Relaxed structures from a DFT study of the reaction CCTBA → CO* + C11H10Co2O5* (dissociative adsorption) on bare Ir(111)

They can include metastable forms and reference structures, such as a clean host or a free molecule. Learned potentials proposed many of the starting structures, and made any amorphous part.

A slab (Ir64), relaxed in r2SCAN+rVV10 with the first 32 atoms held:
64
Lattice="10.8437 0 0 -5.4218 9.3909 0 0 0 30" pbc="T T F"
Ir 0 1.565 6
Ir 2.711 1.565 6
Ir 5.422 1.565 6
Ir 8.133 1.565 6
Ir -1.355 3.913 6
Ir 1.355 3.913 6
Ir 4.066 3.913 6
Ir 6.777 3.913 6
Ir -2.711 6.261 6
Ir 0 6.261 6
Ir 2.711 6.261 6
Ir 5.422 6.261 6
Ir -4.066 8.608 6
Ir -1.355 8.608 6
Ir 1.355 8.608 6
Ir 4.066 8.608 6
Ir 1.355 0.783 8.213
Ir 4.066 0.783 8.213
Ir 6.777 0.783 8.213
Ir 9.488 0.783 8.213
Ir 0 3.13 8.213
Ir 2.711 3.13 8.213
Ir 5.422 3.13 8.213
Ir 8.133 3.13 8.213
Ir -1.356 5.478 8.213
Ir 1.355 5.478 8.213
Ir 4.066 5.478 8.213
Ir 6.777 5.478 8.213
Ir -2.711 7.826 8.213
Ir 0 7.826 8.213
Ir 2.711 7.826 8.213
Ir 5.422 7.826 8.213
Ir 2.709 0.001 10.393
Ir 5.419 0.001 10.393
Ir 8.13 0.001 10.393
Ir 10.841 0.002 10.393
Ir 1.353 2.349 10.393
Ir 4.064 2.349 10.393
Ir 6.774 2.349 10.393
Ir 9.486 2.349 10.393
Ir -0.003 4.696 10.393
Ir 2.709 4.697 10.393
Ir 5.42 4.697 10.393
Ir 8.13 4.697 10.393
Ir -1.358 7.044 10.393
Ir 1.353 7.044 10.393
Ir 4.064 7.045 10.393
Ir 6.775 7.045 10.393
Ir 0.001 1.565 12.569
Ir 2.712 1.565 12.569
Ir 5.422 1.564 12.569
Ir 8.133 1.564 12.569
Ir -1.355 3.912 12.569
Ir 1.357 3.912 12.569
Ir 4.067 3.912 12.569
Ir 6.778 3.912 12.569
Ir -2.71 6.26 12.569
Ir 0.001 6.26 12.569
Ir 2.712 6.26 12.569
Ir 5.423 6.261 12.569
Ir -4.065 8.608 12.569
Ir -1.354 8.608 12.569
Ir 1.356 8.608 12.569
Ir 4.067 8.608 12.569

A slab (C12Co2H10Ir64O6), relaxed in r2SCAN+rVV10 with the first 32 atoms held:
94
Lattice="10.8437 0 0 -5.4218 9.3909 0 0 0 30" pbc="T T F"
Ir 0 1.565 6
Ir 2.711 1.565 6
Ir 5.422 1.565 6
Ir 8.133 1.565 6
Ir -1.355 3.913 6
Ir 1.355 3.913 6
Ir 4.066 3.913 6
Ir 6.777 3.913 6
Ir -2.711 6.261 6
Ir 0 6.261 6
Ir 2.711 6.261 6
Ir 5.422 6.261 6
Ir -4.066 8.608 6
Ir -1.355 8.608 6
Ir 1.355 8.608 6
Ir 4.066 8.608 6
Ir 1.355 0.783 8.213
Ir 4.066 0.783 8.213
Ir 6.777 0.783 8.213
Ir 9.488 0.783 8.213
Ir 0 3.13 8.213
Ir 2.711 3.13 8.213
Ir 5.422 3.13 8.213
Ir 8.133 3.13 8.213
Ir -1.356 5.478 8.213
Ir 1.355 5.478 8.213
Ir 4.066 5.478 8.213
Ir 6.777 5.478 8.213
Ir -2.711 7.826 8.213
Ir 0 7.826 8.213
Ir 2.711 7.826 8.213
Ir 5.422 7.826 8.213
Ir -0.002 0.002 10.393
Ir 2.708 0.001 10.392
Ir 5.418 0.002 10.391
Ir 8.13 0.001 10.393
Ir 1.353 2.348 10.392
Ir 4.064 2.348 10.39
Ir 9.485 2.35 10.391
Ir 6.775 2.35 10.391
Ir -2.713 4.698 10.391
Ir -0.003 4.698 10.392
Ir 2.709 4.697 10.394
Ir 5.42 4.697 10.392
Ir -4.067 7.044 10.391
Ir -1.359 7.044 10.39
Ir 1.353 7.044 10.395
Ir 4.063 7.044 10.395
Ir 0 1.564 12.568
Ir 2.71 1.565 12.57
Ir 5.425 1.562 12.567
Ir 8.133 1.565 12.569
Ir -1.355 3.914 12.569
Ir 1.353 3.912 12.568
Ir 4.069 3.913 12.567
Ir 6.779 3.913 12.569
Ir -2.711 6.261 12.57
Ir -0.002 6.259 12.569
Ir 2.712 6.26 12.573
Ir 5.426 6.26 12.569
Ir -4.067 8.606 12.569
Ir -1.353 8.607 12.569
Ir 1.355 8.61 12.569
Ir 4.068 8.611 12.569
H 2.468 1.718 15.304
H 4.259 3.518 15.343
H 5.398 2.167 15.411
O 2.657 6.209 15.48
H 3.616 0.406 15.601
O -0.247 2.475 15.805
C 4.815 2.863 16.025
C 2.988 1.156 16.09
C 2.189 5.4 16.144
C 0.469 3.182 16.349
H 5.515 3.476 16.595
H 2.24 0.64 16.695
C 3.866 2.09 16.936
Co 1.493 4.244 17.298
H 5.296 0.53 17.368
O 5.193 6.159 17.531
C 2.976 3.01 17.716
C 4.684 1.243 17.924
C 0.181 5.157 18.097
C 4.436 5.509 18.086
H 5.35 1.869 18.518
H 4.032 0.686 18.6
O -0.665 5.726 18.609
C 2.043 3.003 18.682
Co 3.261 4.492 18.97
H 1.508 2.344 19.347
C 2.378 5.6 20.054
C 4.3 3.75 20.166
O 1.801 6.302 20.745
O 4.961 3.273 20.967

A slab (C12Co2H10Ir64O6), relaxed in r2SCAN+rVV10 with the first 32 atoms held:
94
Lattice="10.8437 0 0 -5.4218 9.3909 0 0 0 30" pbc="T T F"
Ir 0 1.565 6
Ir 2.711 1.565 6
Ir 5.422 1.565 6
Ir 8.133 1.565 6
Ir -1.355 3.913 6
Ir 1.355 3.913 6
Ir 4.066 3.913 6
Ir 6.777 3.913 6
Ir -2.711 6.261 6
Ir 0 6.261 6
Ir 2.711 6.261 6
Ir 5.422 6.261 6
Ir -4.066 8.608 6
Ir -1.355 8.608 6
Ir 1.355 8.608 6
Ir 4.066 8.608 6
Ir 1.355 0.783 8.213
Ir 4.066 0.783 8.213
Ir 6.777 0.783 8.213
Ir 9.488 0.783 8.213
Ir 0 3.13 8.213
Ir 2.711 3.13 8.213
Ir 5.422 3.13 8.213
Ir 8.133 3.13 8.213
Ir -1.356 5.478 8.213
Ir 1.355 5.478 8.213
Ir 4.066 5.478 8.213
Ir 6.777 5.478 8.213
Ir -2.711 7.826 8.213
Ir 0 7.826 8.213
Ir 2.711 7.826 8.213
Ir 5.422 7.826 8.213
Ir 2.708 0.003 10.395
Ir 5.419 0.001 10.393
Ir 8.131 0 10.39
Ir 10.841 0.001 10.392
Ir 1.352 2.348 10.394
Ir 4.064 2.349 10.394
Ir 6.775 2.35 10.391
Ir 9.485 2.349 10.389
Ir -0.003 4.697 10.393
Ir 2.709 4.697 10.392
Ir 5.42 4.698 10.39
Ir 8.13 4.697 10.392
Ir -1.357 7.044 10.394
Ir 1.354 7.044 10.392
Ir 4.065 7.044 10.39
Ir 6.774 7.044 10.391
Ir 0 1.563 12.569
Ir 2.712 1.565 12.571
Ir 5.424 1.564 12.569
Ir 8.13 1.564 12.565
Ir -1.355 3.913 12.57
Ir 1.358 3.915 12.569
Ir 4.068 3.915 12.568
Ir 6.776 3.912 12.569
Ir -2.712 6.262 12.569
Ir 0.001 6.261 12.569
Ir 2.714 6.259 12.568
Ir 5.423 6.26 12.57
Ir -4.067 8.606 12.569
Ir -1.354 8.608 12.569
Ir 1.357 8.609 12.568
Ir 4.066 8.607 12.569
H -0.234 1.637 15.316
H -1.261 3.925 15.303
H 8.998 0.942 15.515
O 2.702 1.818 15.557
H 7.967 3.263 15.577
O 0.539 6.126 15.675
C 9.867 1.324 16.059
C -1.973 3.62 16.08
C 2.212 2.657 16.165
C 0.926 5.206 16.236
H 10.292 0.505 16.642
H -2.231 4.5 16.674
C -1.386 2.496 16.947
Co 1.495 3.886 17.236
H 7.501 1.702 17.401
C -0.22 3.048 17.712
C 8.388 2.028 17.947
C 2.91 4.731 17.924
O -3.543 9.198 18.005
C 1.535 0.812 18.425
O 3.815 5.275 18.358
H 8.75 1.187 18.539
H 8.101 2.835 18.624
C 0.104 4.018 18.583
Co 0.996 2.376 19.099
H -0.317 4.845 19.133
C 2.303 2.915 20.19
C -0.137 1.838 20.318
O 3.131 3.274 20.888
O -0.867 1.507 21.132

A slab (C12Co2H10Ir64O6), relaxed in r2SCAN+rVV10 with the first 32 atoms held:
94
Lattice="10.8437 0 0 -5.4218 9.3909 0 0 0 30" pbc="T T F"
Ir 0 1.565 6
Ir 2.711 1.565 6
Ir 5.422 1.565 6
Ir 8.133 1.565 6
Ir -1.355 3.913 6
Ir 1.355 3.913 6
Ir 4.066 3.913 6
Ir 6.777 3.913 6
Ir -2.711 6.261 6
Ir 0 6.261 6
Ir 2.711 6.261 6
Ir 5.422 6.261 6
Ir -4.066 8.608 6
Ir -1.355 8.608 6
Ir 1.355 8.608 6
Ir 4.066 8.608 6
Ir 1.355 0.783 8.213
Ir 4.066 0.783 8.213
Ir 6.777 0.783 8.213
Ir 9.488 0.783 8.213
Ir 0 3.13 8.213
Ir 2.711 3.13 8.213
Ir 5.422 3.13 8.213
Ir 8.133 3.13 8.213
Ir -1.356 5.478 8.213
Ir 1.355 5.478 8.213
Ir 4.066 5.478 8.213
Ir 6.777 5.478 8.213
Ir -2.711 7.826 8.213
Ir 0 7.826 8.213
Ir 2.711 7.826 8.213
Ir 5.422 7.826 8.213
Ir 2.708 0 10.391
Ir 5.42 0 10.392
Ir 8.13 0.002 10.393
Ir 10.841 0.001 10.393
Ir 1.353 2.349 10.395
Ir 4.065 2.35 10.393
Ir 6.774 2.349 10.392
Ir 9.486 2.349 10.393
Ir -2.713 4.698 10.39
Ir -0.003 4.697 10.393
Ir 2.709 4.697 10.394
Ir 5.42 4.697 10.393
Ir -4.068 7.045 10.39
Ir -1.358 7.045 10.393
Ir 1.352 7.045 10.392
Ir 4.064 7.043 10.391
Ir -0.001 1.563 12.568
Ir 2.712 1.561 12.569
Ir 5.424 1.563 12.569
Ir 8.131 1.564 12.568
Ir -1.357 3.914 12.567
Ir 1.354 3.913 12.573
Ir 4.07 3.912 12.568
Ir 6.782 3.912 12.567
Ir -2.711 6.259 12.569
Ir 0.001 6.261 12.571
Ir 2.711 6.264 12.568
Ir 5.423 6.264 12.567
Ir -4.064 8.607 12.57
Ir -1.355 8.609 12.571
Ir 1.356 8.608 12.57
Ir 4.065 8.606 12.568
O 4.078 3.987 15.449
O -0.072 1.608 15.563
C 3.026 3.902 15.896
O -0.191 6.04 15.948
C 0.568 2.47 15.961
C 0.454 5.144 16.24
H 2.801 0.818 16.455
Co 1.466 3.756 16.736
H 4.707 2.264 17.342
C 2.607 0.481 17.476
H 1.55 0.221 17.561
H -2.226 8.969 17.652
O 4.802 5.623 18.159
C 4.488 1.883 18.34
C 2.137 2.766 18.301
H 5.081 0.979 18.49
C 3.004 1.555 18.502
C 0.891 3.223 18.514
C 3.769 5.235 18.453
H -0.063 2.931 18.924
Co 2.152 4.638 18.916
C 1.094 6.074 18.983
O 0.399 6.98 19.04
H 4.806 2.627 19.072
C 2.748 1.015 19.917
H 3.333 0.106 20.071
H 1.693 0.774 20.059
C 2.393 4.398 20.63
H 3.044 1.739 20.677
O 2.543 4.262 21.756

A slab (C12Co2H10Ir64O6), relaxed in r2SCAN+rVV10 with the first 32 atoms held:
94
Lattice="10.8437 0 0 -5.4218 9.3909 0 0 0 30" pbc="T T F"
Ir 0 1.565 6
Ir 2.711 1.565 6
Ir 5.422 1.565 6
Ir 8.133 1.565 6
Ir -1.356 3.913 6
Ir 1.356 3.913 6
Ir 4.066 3.913 6
Ir 6.777 3.913 6
Ir -2.711 6.261 6
Ir 0 6.261 6
Ir 2.711 6.261 6
Ir 5.422 6.261 6
Ir -4.066 8.608 6
Ir -1.356 8.608 6
Ir 1.356 8.608 6
Ir 4.066 8.608 6
Ir 1.356 0.783 8.214
Ir 4.066 0.783 8.214
Ir 6.777 0.783 8.214
Ir 9.488 0.783 8.214
Ir 0 3.13 8.214
Ir 2.711 3.13 8.214
Ir 5.422 3.13 8.214
Ir 8.133 3.13 8.214
Ir -1.356 5.478 8.214
Ir 1.356 5.478 8.214
Ir 4.066 5.478 8.214
Ir 6.777 5.478 8.214
Ir -2.711 7.826 8.214
Ir 0 7.826 8.214
Ir 2.711 7.826 8.214
Ir 5.422 7.826 8.214
Ir 2.708 0.002 10.393
Ir 5.418 0.002 10.392
Ir 8.13 0.001 10.393
Ir 10.841 0.002 10.39
Ir 1.352 2.349 10.392
Ir 4.064 2.348 10.392
Ir 6.776 2.349 10.393
Ir -1.357 2.35 10.395
Ir -0.002 4.696 10.393
Ir 2.71 4.697 10.393
Ir 5.418 4.697 10.392
Ir 8.13 4.696 10.393
Ir -4.068 7.046 10.391
Ir -1.358 7.044 10.391
Ir 1.355 7.045 10.394
Ir 4.064 7.045 10.393
Ir 0.002 1.564 12.57
Ir 2.711 1.567 12.571
Ir 5.423 1.567 12.57
Ir 8.132 1.564 12.57
Ir -1.355 3.913 12.572
Ir 1.357 3.911 12.569
Ir 4.069 3.911 12.569
Ir 6.776 3.912 12.569
Ir -2.713 6.261 12.566
Ir 0.002 6.261 12.567
Ir 2.713 6.26 12.57
Ir 5.426 6.26 12.568
Ir -4.067 8.607 12.569
Ir -1.356 8.608 12.569
Ir 1.357 8.608 12.571
Ir 4.068 8.61 12.569
H -1.28 7.31 15.34
H 1.087 8.195 15.388
H -1.812 8.992 15.496
O -1.315 4.207 15.589
O 2.989 6.16 15.604
H 5.974 0.458 15.697
C -1.545 8.091 16.06
C -0.481 4.693 16.205
C 2.076 5.858 16.226
C 0.818 8.904 16.179
H -2.432 7.766 16.607
H 1.695 9.071 16.808
C -0.377 8.388 16.996
Co 0.76 5.386 17.276
H 4.391 1.001 17.473
C 0.051 7.165 17.751
O 7.478 5.374 17.869
C 4.629 0.078 18.006
C 1.558 3.96 17.999
C -2.352 5.609 18.339
O 2.09 3.058 18.453
C 0.958 6.745 18.647
H -1.68 9.164 18.563
H 5.432 0.287 18.716
Co -0.773 5.984 19.085
H 1.794 7.083 19.239
C -0.395 4.603 20.151
C -1.254 7.128 20.319
O -0.134 3.724 20.832
O -1.553 7.862 21.142

A slab (C12Co2H10Ir64O6), relaxed in r2SCAN+rVV10 with the first 32 atoms held:
94
Lattice="10.8437 0 0 -5.4218 9.3909 0 0 0 30" pbc="T T F"
Ir 0 1.565 6
Ir 2.711 1.565 6
Ir 5.422 1.565 6
Ir 8.133 1.565 6
Ir -1.355 3.913 6
Ir 1.355 3.913 6
Ir 4.066 3.913 6
Ir 6.777 3.913 6
Ir -2.711 6.261 6
Ir 0 6.261 6
Ir 2.711 6.261 6
Ir 5.422 6.261 6
Ir -4.066 8.608 6
Ir -1.355 8.608 6
Ir 1.355 8.608 6
Ir 4.066 8.608 6
Ir 1.355 0.783 8.213
Ir 4.066 0.783 8.213
Ir 6.777 0.783 8.213
Ir 9.488 0.783 8.213
Ir 0 3.13 8.213
Ir 2.711 3.13 8.213
Ir 5.422 3.13 8.213
Ir 8.133 3.13 8.213
Ir -1.356 5.478 8.213
Ir 1.355 5.478 8.213
Ir 4.066 5.478 8.213
Ir 6.777 5.478 8.213
Ir -2.711 7.826 8.213
Ir 0 7.826 8.213
Ir 2.711 7.826 8.213
Ir 5.422 7.826 8.213
Ir 2.706 0.005 10.381
Ir 10.841 0.002 10.381
Ir -1.35 2.367 10.38
Ir 1.355 2.357 10.377
Ir 4.053 2.368 10.382
Ir 6.772 2.354 10.379
Ir -2.701 4.699 10.386
Ir 0.015 4.697 10.422
Ir 2.695 4.699 10.414
Ir 5.405 4.697 10.386
Ir -4.066 7.043 10.386
Ir -1.334 7.03 10.418
Ir 1.354 7.036 10.407
Ir 4.049 7.036 10.4
Ir -0.006 9.386 10.378
Ir 2.704 9.387 10.378
Ir 4.088 8.645 12.544
Ir 1.334 8.67 12.541
Ir -0.046 1.546 12.593
Ir 2.736 1.548 12.615
Ir 5.414 1.573 12.561
Ir 8.125 1.574 12.557
Ir -1.408 3.92 12.568
Ir 4.11 3.926 12.574
Ir 6.775 3.915 12.564
Ir -2.733 6.26 12.561
Ir 5.441 6.261 12.558
Ir -4.064 8.578 12.554
Ir -1.369 8.641 12.555
Ir 1.363 3.928 12.701
Ir 2.74 6.294 12.713
Ir -0.027 6.273 12.796
C 1.316 2.281 13.973
C 2.686 6.942 14.591
C -0.133 6.61 14.728
Co 1.467 5.536 14.814
O 1.235 2.075 15.147
O 3.155 7.815 15.232
H -0.894 3.071 15.409
O -0.76 7.189 15.532
H -1.678 4.657 15.6
O 3.967 1.927 16.014
C -1.306 3.778 16.13
O 5.506 5.944 16.091
C 3.473 2.944 16.16
C 4.491 5.452 16.259
H 8.682 3.3 16.614
Co 2.937 4.612 16.604
C 0.955 4.823 16.602
C 1.606 5.978 16.718
H 1.559 6.966 17.149
C -0.272 4.159 17.2
H 0.633 2.175 17.335
H -1.239 6.06 17.666
C 0.138 2.899 17.976
C -0.912 5.157 18.18
C 3.164 4.418 18.329
H -0.761 2.438 18.394
H -1.779 4.692 18.655
H 0.798 3.152 18.807
H -0.204 5.436 18.963
O 3.31 4.331 19.459

A slab (C12Co2H10Ir64O6), relaxed in r2SCAN+rVV10 with the first 32 atoms held:
94
Lattice="10.8437 0 0 -5.4218 9.3909 0 0 0 30" pbc="T T F"
Ir 0 1.565 6
Ir 2.711 1.565 6
Ir 5.422 1.565 6
Ir 8.133 1.565 6
Ir -1.355 3.913 6
Ir 1.355 3.913 6
Ir 4.066 3.913 6
Ir 6.777 3.913 6
Ir -2.711 6.261 6
Ir 0 6.261 6
Ir 2.711 6.261 6
Ir 5.422 6.261 6
Ir -4.066 8.608 6
Ir -1.355 8.608 6
Ir 1.355 8.608 6
Ir 4.066 8.608 6
Ir 1.355 0.783 8.213
Ir 4.066 0.783 8.213
Ir 6.777 0.783 8.213
Ir 9.488 0.783 8.213
Ir 0 3.13 8.213
Ir 2.711 3.13 8.213
Ir 5.422 3.13 8.213
Ir 8.133 3.13 8.213
Ir -1.356 5.478 8.213
Ir 1.355 5.478 8.213
Ir 4.066 5.478 8.213
Ir 6.777 5.478 8.213
Ir -2.711 7.826 8.213
Ir 0 7.826 8.213
Ir 2.711 7.826 8.213
Ir 5.422 7.826 8.213
Ir -0.002 0.029 10.419
Ir 2.7 0.01 10.387
Ir 8.137 0.003 10.379
Ir 4.046 2.345 10.379
Ir 6.782 2.349 10.377
Ir -1.35 2.354 10.408
Ir 1.345 2.364 10.423
Ir -2.698 4.688 10.4
Ir 0.002 4.683 10.414
Ir 2.702 4.694 10.377
Ir 5.419 4.698 10.38
Ir -4.069 7.047 10.386
Ir -1.35 7.031 10.386
Ir 1.342 7.025 10.384
Ir 4.061 7.042 10.381
Ir -0.005 9.386 10.379
Ir 8.088 1.517 12.541
Ir 6.737 3.912 12.543
Ir 2.731 1.514 12.569
Ir 5.418 1.556 12.556
Ir 4.106 3.882 12.591
Ir -2.72 6.276 12.558
Ir -0.032 6.291 12.575
Ir 2.714 6.292 12.616
Ir 5.448 6.276 12.554
Ir -4.055 8.59 12.561
Ir -1.355 8.603 12.563
Ir 1.351 8.598 12.562
Ir 4.045 8.579 12.556
Ir -1.399 3.92 12.712
Ir 1.339 3.912 12.7
Ir 0.005 1.537 12.797
C 2.785 4.701 13.973
C -1.932 3.545 14.591
C -0.23 1.274 14.729
Co -0.106 3.199 14.813
O 3.012 4.726 15.145
O 7.919 3.51 15.231
H 3.219 2.39 15.42
O 10.431 0.443 15.537
H 2.232 0.921 15.605
O 1.778 7.166 16.022
C 2.806 1.681 16.138
O -2.482 6.486 16.075
C -1.547 5.857 16.249
C 1.141 6.232 16.166
H 3.643 1.175 16.627
C 0.769 3.117 16.602
Co -0.042 4.936 16.604
C -0.558 3.101 16.716
H -1.389 2.563 17.147
C 1.957 2.388 17.204
H 3.226 4.162 17.334
H 0.793 0.602 17.676
C 2.841 3.376 17.979
C 1.411 1.339 18.187
C 0 5.229 18.33
H 3.686 2.83 18.405
H 2.246 0.822 18.665
H 2.288 3.829 18.803
H 0.814 1.815 18.968
O -0.005 5.393 19.46

A slab (C12Co2H10Ir64O6), relaxed in r2SCAN+rVV10 with the first 32 atoms held:
94
Lattice="10.8437 0 0 -5.4218 9.3909 0 0 0 30" pbc="T T F"
Ir 0 1.565 6
Ir 2.711 1.565 6
Ir 5.422 1.565 6
Ir 8.133 1.565 6
Ir -1.355 3.913 6
Ir 1.355 3.913 6
Ir 4.066 3.913 6
Ir 6.777 3.913 6
Ir -2.711 6.261 6
Ir 0 6.261 6
Ir 2.711 6.261 6
Ir 5.422 6.261 6
Ir -4.066 8.608 6
Ir -1.355 8.608 6
Ir 1.355 8.608 6
Ir 4.066 8.608 6
Ir 1.355 0.783 8.213
Ir 4.066 0.783 8.213
Ir 6.777 0.783 8.213
Ir 9.488 0.783 8.213
Ir 0 3.13 8.213
Ir 2.711 3.13 8.213
Ir 5.422 3.13 8.213
Ir 8.133 3.13 8.213
Ir -1.356 5.478 8.213
Ir 1.355 5.478 8.213
Ir 4.066 5.478 8.213
Ir 6.777 5.478 8.213
Ir -2.711 7.826 8.213
Ir 0 7.826 8.213
Ir 2.711 7.826 8.213
Ir 5.422 7.826 8.213
Ir -0.001 0.005 10.386
Ir 2.714 0.018 10.388
Ir 5.424 -0.001 10.383
Ir -1.345 2.35 10.374
Ir 1.355 2.366 10.395
Ir 4.062 2.369 10.405
Ir 6.77 2.353 10.38
Ir -2.71 4.703 10.381
Ir 0.014 4.698 10.389
Ir 2.699 4.696 10.416
Ir 5.399 4.695 10.396
Ir -1.346 7.037 10.382
Ir 1.377 7.022 10.414
Ir 4.051 7.031 10.399
Ir 6.771 7.043 10.376
Ir 2.709 9.382 10.383
Ir 6.814 3.905 12.547
Ir -2.735 6.288 12.55
Ir 5.472 6.298 12.539
Ir 0.006 1.54 12.557
Ir 2.71 1.547 12.57
Ir 5.438 1.546 12.552
Ir 8.133 1.565 12.557
Ir -1.401 3.882 12.589
Ir -0.018 6.314 12.624
Ir -4.054 8.613 12.561
Ir -1.353 8.61 12.562
Ir 1.35 8.621 12.564
Ir 4.083 8.648 12.553
Ir 1.369 3.895 12.706
Ir 4.1 3.885 12.708
Ir 2.751 6.32 12.8
C -0.093 4.694 13.958
C 4.613 4.133 14.597
C 3.21 6.566 14.699
Co 2.823 4.698 14.843
O -0.327 4.701 15.131
O 5.594 4.035 15.246
O 3.631 7.369 15.446
O -0.161 1.786 15.746
H 0.042 6.813 15.802
O 4.366 1.02 15.946
C 0.803 2.326 16.027
C 3.573 1.815 16.152
H 1.443 7.797 16.265
Co 2.351 3.052 16.58
C 0.648 7.154 16.638
C 3.365 4.67 16.722
C 2.086 5.022 16.699
H 4.332 4.93 17.122
H 0.012 7.761 17.286
H -0.612 4.769 17.377
C 1.199 5.988 17.475
C 0.027 5.236 18.121
H 2.914 7.142 18.166
C 2.227 2.631 18.278
C 2.084 6.576 18.59
H -0.57 5.949 18.694
H 0.384 4.472 18.812
H 2.486 5.787 19.23
H 1.487 7.248 19.212
O 2.177 2.361 19.387

A slab (C12Co2H10Ir64O6), relaxed in r2SCAN+rVV10 with the first 32 atoms held:
94
Lattice="10.8437 0 0 -5.4218 9.3909 0 0 0 30" pbc="T T F"
Ir 0 1.565 6
Ir 2.711 1.565 6
Ir 5.422 1.565 6
Ir 8.133 1.565 6
Ir -1.356 3.913 6
Ir 1.356 3.913 6
Ir 4.066 3.913 6
Ir 6.777 3.913 6
Ir -2.711 6.261 6
Ir 0 6.261 6
Ir 2.711 6.261 6
Ir 5.422 6.261 6
Ir -4.066 8.608 6
Ir -1.356 8.608 6
Ir 1.356 8.608 6
Ir 4.066 8.608 6
Ir 1.356 0.783 8.214
Ir 4.066 0.783 8.214
Ir 6.777 0.783 8.214
Ir 9.488 0.783 8.214
Ir 0 3.13 8.214
Ir 2.711 3.13 8.214
Ir 5.422 3.13 8.214
Ir 8.133 3.13 8.214
Ir -1.356 5.478 8.214
Ir 1.356 5.478 8.214
Ir 4.066 5.478 8.214
Ir 6.777 5.478 8.214
Ir -2.711 7.826 8.214
Ir 0 7.826 8.214
Ir 2.711 7.826 8.214
Ir 5.422 7.826 8.214
Ir 0.005 0.014 10.387
Ir 2.709 0.02 10.401
Ir 5.417 0.007 10.378
Ir 8.137 0.002 10.38
Ir -1.336 2.349 10.383
Ir 1.363 2.36 10.415
Ir 4.057 2.353 10.408
Ir 6.772 2.354 10.379
Ir -2.709 4.697 10.382
Ir 0.004 4.692 10.379
Ir 2.7 4.681 10.424
Ir 5.396 4.683 10.418
Ir -1.358 7.043 10.381
Ir 1.366 7.03 10.38
Ir 4.06 7.033 10.388
Ir 6.773 7.043 10.386
Ir 5.485 1.552 12.542
Ir -1.335 8.573 12.544
Ir -0.01 1.52 12.575
Ir 8.145 1.568 12.561
Ir -1.383 3.899 12.617
Ir 6.811 3.909 12.556
Ir -2.735 6.273 12.553
Ir 0.008 6.311 12.593
Ir 2.745 6.303 12.569
Ir 5.433 6.28 12.562
Ir -4.076 8.59 12.559
Ir 1.365 8.609 12.556
Ir 4.069 8.61 12.564
Ir 2.726 1.523 12.713
Ir 1.365 3.897 12.7
Ir 4.091 3.929 12.798
C -0.037 4.761 13.973
C 3.311 1.247 14.594
C 4.434 3.854 14.729
Co 2.702 3.004 14.815
O -0.177 4.939 15.146
O 3.832 0.403 15.235
H 1.756 6.282 15.407
O 5.248 4.106 15.536
H 3.52 6.169 15.607
O 9.166 2.654 16.021
C 2.57 6.286 16.132
O -4.396 8.699 16.085
C -0.551 2.571 16.165
C 1.109 0.432 16.255
Co 1.162 2.197 16.605
C 2.338 3.806 16.602
H 2.581 7.266 16.616
C 3.012 2.664 16.719
H 3.889 2.21 17.152
C 2.378 5.201 17.201
H 0.208 5.419 17.33
H 4.506 5.078 17.674
C 1.081 5.479 17.974
C 3.56 5.252 18.184
C 0.88 2.095 18.33
H 1.135 6.485 18.396
H 3.595 6.236 18.658
H 0.963 4.777 18.801
H 3.442 4.502 18.969
O 0.731 2.012 19.459

A slab (C12Co2H10Ir64O6), relaxed in r2SCAN+rVV10 with the first 32 atoms held:
94
Lattice="10.8437 0 0 -5.4218 9.3909 0 0 0 27.5" pbc="T T F"
Ir 0 1.565 6
Ir 2.711 1.565 6
Ir 5.422 1.565 6
Ir 8.133 1.565 6
Ir -1.355 3.913 6
Ir 1.355 3.913 6
Ir 4.066 3.913 6
Ir 6.777 3.913 6
Ir -2.711 6.261 6
Ir 0 6.261 6
Ir 2.711 6.261 6
Ir 5.422 6.261 6
Ir -4.066 8.608 6
Ir -1.355 8.608 6
Ir 1.355 8.608 6
Ir 4.066 8.608 6
Ir 1.355 0.783 8.213
Ir 4.066 0.783 8.213
Ir 6.777 0.783 8.213
Ir 9.488 0.783 8.213
Ir 0 3.13 8.213
Ir 2.711 3.13 8.213
Ir 5.422 3.13 8.213
Ir 8.133 3.13 8.213
Ir -1.356 5.478 8.213
Ir 1.355 5.478 8.213
Ir 4.066 5.478 8.213
Ir 6.777 5.478 8.213
Ir -2.711 7.826 8.213
Ir 0 7.826 8.213
Ir 2.711 7.826 8.213
Ir 5.422 7.826 8.213
Ir -0.001 0.002 10.393
Ir 2.708 0.001 10.392
Ir 5.418 0.002 10.391
Ir 8.13 0.001 10.393
Ir 1.353 2.348 10.392
Ir 4.064 2.347 10.39
Ir 9.485 2.35 10.391
Ir 6.776 2.35 10.391
Ir -2.713 4.698 10.391
Ir -0.003 4.698 10.392
Ir 2.709 4.697 10.394
Ir 5.42 4.697 10.392
Ir -4.067 7.044 10.391
Ir -1.359 7.044 10.39
Ir 1.353 7.044 10.395
Ir 4.064 7.044 10.395
Ir 0 1.564 12.568
Ir 2.71 1.565 12.57
Ir 5.425 1.562 12.567
Ir 8.133 1.565 12.569
Ir -1.355 3.914 12.569
Ir 1.353 3.912 12.568
Ir 4.069 3.913 12.567
Ir 6.779 3.913 12.568
Ir -2.71 6.261 12.57
Ir -0.002 6.259 12.569
Ir 2.712 6.261 12.572
Ir 5.426 6.26 12.569
Ir -4.067 8.606 12.569
Ir -1.353 8.607 12.57
Ir 1.355 8.61 12.569
Ir 4.068 8.611 12.569
H 2.472 1.716 15.308
H 4.261 3.518 15.343
H 5.399 2.166 15.41
O 2.666 6.206 15.475
H 3.618 0.404 15.609
O -0.242 2.474 15.809
C 4.818 2.863 16.024
C 2.992 1.157 16.095
C 2.194 5.4 16.141
C 0.474 3.181 16.353
H 5.521 3.475 16.592
H 2.243 0.643 16.703
C 3.87 2.092 16.938
Co 1.498 4.247 17.297
H 5.301 0.533 17.374
O 5.203 6.16 17.515
C 2.982 3.015 17.718
C 4.689 1.248 17.928
C 0.186 5.162 18.094
C 4.446 5.515 18.075
H 5.356 1.876 18.52
H 4.038 0.693 18.606
O -0.661 5.728 18.608
C 2.051 3.012 18.685
Co 3.27 4.503 18.963
H 1.518 2.357 19.356
C 2.39 5.621 20.039
C 4.308 3.765 20.162
O 1.816 6.332 20.724
O 4.97 3.292 20.966
